First-principles data

| formula | space group | theory | density [g/cm³] | E_hull (compound itself excluded from the hull) [meV/atom] |
|---|---|---|---|---|
| MnAlF7 | Pmmn | r2SCAN+U | 2.61 | 24 |